Computed values

Formula & System & Theory & Remark & s-electron gain inside the atomic sphere vs. the same atom with no defect \\
\hline
a-InZnO (In:Zn = 2:1) & In atom (with a share of the trapped electrons; neighbours O at 2.12, 2.15, 2.18 and 2.22 Å; nearest metal In at 2.78 Å; 1.96 Å from the defect) at an O vacancy (charge 0; the missing O was bonded to 3 In; nearest metals In at 1.9 Å, In at 2.0 Å, In at 2.5 Å, Zn at 3.0 Å and Zn at 3.1 Å) & DFT-r2SCAN & a learned potential made the glass & 0.10 \\
amorphous Ga2O3 & Ga atom (with a share of the trapped electrons; neighbours O at 1.88, 1.91 and 1.94 Å; nearest metal Ga at 2.50 Å; 1.63 Å from the defect) at an O vacancy (charge 0; the missing O was bonded to 3 Ga; nearest metals Ga at 1.5 Å, Ga at 1.6 Å, Ga at 2.1 Å, Ga at 3.2 Å and Ga at 3.4 Å) & DFT-r2SCAN & a learned potential made the glass & 0.07 \\